Simulation summary

We ran ωB97M-V//PBE0-D3(BJ) on the gas-phase reaction [ZnPh2]2 → 2 ZnPh2 (remark: not checked against measurements; the dimer is a loose pair) and found that its ΔH_diss(298 K) is 56.5 kJ/mol, its reaction Gibbs free energy at 298 K and 1 bar is 2 kJ/mol, its reaction Gibbs free energy at 500 K and 1 bar is -39 kJ/mol and its reaction Gibbs free energy at 700 K and 1 bar is -80 kJ/mol.
We ran r2SCAN-D4//PBE0-D3(BJ) on the gas-phase reaction [Nb(OEt)5]2 → 2 Nb(OEt)5 (remark: not checked against measurements) and found that its ΔH_diss(298 K) is 135.5 kJ/mol.
We ran ωB97M(2)//PBE0-D3(BJ) on the gas-phase reaction [BMe2(vinyl)]2 → 2 BMe2(vinyl) (remark: not checked against measurements; the dimer is a loose pair) and found that its ΔH_diss(298 K) is 12.4 kJ/mol.
We ran rev-vdW-DF2//PBE0-D3(BJ) on the gas-phase reaction Mo2O2F8 → 2 MoOF4 (remark: not checked against measurements) and found that its dissociation enthalpy ΔH_diss at 298 K is 37.2 kJ/mol.
When the gas-phase reaction [BBr3]2 → 2 BBr3 is calculated with r2SCAN-D4//PBE0-D3(BJ) (remark: not checked against measurements; the dimer is a loose pair), the ΔH_diss(298 K) is 7.6 kJ/mol.
We ran ωB97M(2)//PBE0-D3(BJ) on the gas-phase reaction [MoOCl4]2 → 2 MoOCl4 (remark: not checked against measurements) and found that its ΔH_diss(298 K) is 48.4 kJ/mol.
We ran ωB97M-V//PBE0-D3(BJ) on the gas-phase reaction [Ga(NEtMe)]2 → 2 Ga(NEtMe) (remark: not checked against measurements) and found that its ΔH_diss(298 K) is 87.5 kJ/mol, its reaction Gibbs free energy at 298 K and 1 bar is 30 kJ/mol, its reaction Gibbs free energy at 500 K and 1 bar is -11 kJ/mol and its reaction Gibbs free energy at 700 K and 1 bar is -51 kJ/mol.
We ran PBE0-D3(BJ) on the gas-phase reaction [Sn(OMe)2]2 → 2 Sn(OMe)2 (remark: not checked against measurements) and found that its ΔH_diss(298 K) is 159.5 kJ/mol and its ΔS_rxn at 298 K and 1 bar is 191 J/(mol K).
When the gas-phase reaction [Ti(CF3)4]2 → 2 Ti(CF3)4 is calculated with r2SCAN-D4//PBE0-D3(BJ) (remark: not checked against measurements; the functionals disagree widely; a species has a lower, rearranged form), the ΔH_diss(298 K) is 219.6 kJ/mol.
When the gas-phase reaction [Zn(NHMe)2]2 → 2 Zn(NHMe)2 is calculated with ωB97M(2)//PBE0-D3(BJ) (remark: not checked against measurements), the ΔH_diss(298 K) is 151.3 kJ/mol.
When the gas-phase reaction W2O2F8 → 2 WOF4 is calculated with CCSD(T)//PBE0-D3(BJ) (remark: not checked against measurements), the dissociation enthalpy ΔH_diss at 298 K is 68.4 kJ/mol.
When the gas-phase reaction [WI5]2 → 2 WI5 is calculated with PBE0-D3(BJ) (remark: not checked against measurements; a ground state's spin is unsure), the ΔH_diss(298 K) is 75.5 kJ/mol and the ΔS_rxn at 298 K and 1 bar is 227 J/(mol K).
We ran r2SCAN-D4//PBE0-D3(BJ) on the gas-phase reaction [Sr(Me-amd)2]2 → 2 Sr(Me-amd)2 (Me-amd: N,N'-dimethylacetamidinato) (remark: not checked against measurements) and found that its ΔH_diss(298 K) is 181.5 kJ/mol.
We ran CCSD(T)//PBE0-D3(BJ) on the gas-phase reaction [Sc(vinyl)3]2 → 2 Sc(vinyl)3 (remark: not checked against measurements) and found that its ΔH_diss(298 K) is 184.3 kJ/mol.
When the gas-phase reaction Mo3F15 → 3 MoF5 is calculated with rev-vdW-DF2//PBE0-D3(BJ) (remark: not checked against measurements; a ground state's spin is unsure), the dissociation enthalpy ΔH_diss at 298 K is 201.7 kJ/mol.
We ran r2SCAN-D4//PBE0-D3(BJ) on the gas-phase reaction Al2(CH3)6 → 2 Al(CH3)3 (remark: not checked against measurements) and found that its dissociation enthalpy ΔH_diss at 298 K is 98.4 kJ/mol.